Simulation summary

With r2SCAN, we obtain for BaCd2 (Imma) an electrical resistivity at 300 K of 76 μΩ-cm.
With PBEsol+SOC, we obtain for TiNb3Ir4 (P4/mmm) an electrical resistivity at 300 K of 32 μΩ-cm.
Calculations on NaAg2 (Fd-3m) with r2SCAN yield an electrical resistivity at 300 K of 6 μΩ-cm.